formula	space group	case	method	result	measured
Be(N3)Cl	Pnma	-	r²SCAN+rVV10	lowest optical phonon frequency 52 cm^-1; max. Gamma-point phonon frequency (incl. LO/TO splitting) 2386 cm^-1; total width of the hyperbolic bands 427 cm^-1; wavenumber of the lowest infrared-active vibration 227 cm^-1	-
Na2ZnNi3O8	C2/m	-	r²SCAN+U	V/N 11.0 Å3/atom	-
CuAuCl4	C2/c	-	rev-vdW-DF2	V/N 23.6 Å3/atom	-
Pb3Bi2O3	P21/m	-	rev-vdW-DF2	theoretical density 8.89 g/cc; signed distance to the hull of all other phases (positive above) 75 meV atom⁻¹	-
Sc4N3S	R-3m	-	r²SCAN	V/N 12.8 Å3/atom	-
ThMg2	Fd-3m	-	anisotropic Eliashberg theory in PBEsol	Tc obtained by solving the anisotropic Eliashberg equations 1.4 K	-
InTe	Cmc21	-	r²SCAN	electron effective mass in the lightest direction 0.29 mₑ; electron effective mass in the heaviest direction 0.33 mₑ; electron DOS mass 0.30 mₑ; splitting between the lowest and next conduction bands at the conduction band minimum 0.84 eV; minimum energy separation to the next conduction band for states near the CBM 0.68 eV; smallest principal effective mass of holes 0.27 mₑ	InTe (tetragonal, I4/mcm): electron mass = 0.09 m_e, hole mass = 0.26 m_e
SrMg2As2	P-3m1	temperature: 300, grain: 50	Boltzmann equation in PET-MAD, on a structure that the potential relaxed and DFT didn't	proportion of lattice thermal conductivity due to interband phonon tunnelling at 300 K (Boltzmann transport, machine-learned interatomic potential) 1 %; four-phonon scattering rate normalized to the total rate for heat-carrying phonons at 300 K (BTE with MLP force constants) 8 %; Λ at κ_cum/κL = 0.5 (MLP-based phonon BTE, 300 K) 38.3 nm; κl,avg (grain size 50 nm, 300 K, MLIP-BTE) 3.87 W/m·K	-
CsZr2Te6	Immm	-	r²SCAN+rVV10	hyperbolic window width ΔE 1.12 eV; chroma in the L*a*b* color space 5; color coordinate L* 63; a* value 4; CIELAB b* -4; lowest plasma energy Ep over electric-field directions 0.37 eV	-
Ac2IrTl4In4	P4/mmm	wavelength: 633, thickness: 10	r²SCAN, from the optical spectrum	Drude plasma energy ħω_p 4.19 eV	-
TlCa2AsTe4	Cm	-	r²SCAN	computed minimum direct band gap 1.06 eV; computed band gap with SOC 0.83 eV	-
Na5BaPbBi	R3m	-	r²SCAN with spin-orbit coupling	E_inv (r2SCAN, negative for inverted bands) -0.46 eV	-
AlZrF7	Cmme	-	r²SCAN	computed minimum direct band gap 6.34 eV	-
Sr3ZrBi5	P63/mcm	-	r²SCAN+rVV10	computed E_gap 0.00 eV	-
RhIrS3	R-3	-	r²SCAN	net magnetization 0.00 Bohr magnetons per atom	-
ZrCd	Pmma	-	r²SCAN	net magnetization 0.00 Bohr magnetons per atom	-
SbI3	C2/m	-	r²SCAN	theoretical density 4.66 g/cc; signed distance to the hull of all other phases (positive above) 19 meV atom⁻¹; cohesive energy (E_coh) 1.95 eV/atom	SbI3 (R-3): density = 4.85 g/cm³ (299 K), cohesive energy = 1.73 eV per atom (heats of formation)
Na2LiP	Cmcm	-	r²SCAN+rVV10 with independent particles and r²SCAN+rVV10's gap	high-frequency dielectric constant ε∞ in the independent-particle approximation 7.01; polarization-dependent absorption edge shift 0.19 eV	-
CsInBr3	Fm-3m	-	HSE	computed E_gap 1.07 eV	-
RuRhAs2	Pmn21	-	r²SCAN	formation energy -0.45 eV/atom	-
YRh2Zn3	Pma2	-	GGA-PBEsol	theoretical density 8.35 g/cc; DOS at the Fermi level 0.49 per eV per atom	-
Ba3Ge2C6H3	P-6m2	-	r²SCAN	theoretical density 4.60 g/cc; signed distance to the hull of all other phases (positive above) 9 meV atom⁻¹; cohesive energy (E_coh) 5.12 eV/atom; DOS at the Fermi level 0.12 per eV per atom	-
Cs2SnSe3	C2/m	-	HSE	computed E_gap 2.80 eV	-
Pt2CuB	R3m	-	r²SCAN	net magnetization 0.00 Bohr magnetons per atom	-